First-principles data

HSEsol predicts that PtCs2As2 (Cmcm, No. 63) has a volume of 33.0 Å³/atom.
PBEsol+DMFT at 600 K, paramagnetic gives Fe2MgO4 (R3m, No. 160) (double counting: following, kelvin: 600) a paramagnet's gap by DMFT of 4.0 eV, a paramagnet's largest lasting local moment along one axis by DMFT of 4.7 μB and a largest instantaneous local moment along one axis by DMFT of 4.74 μB.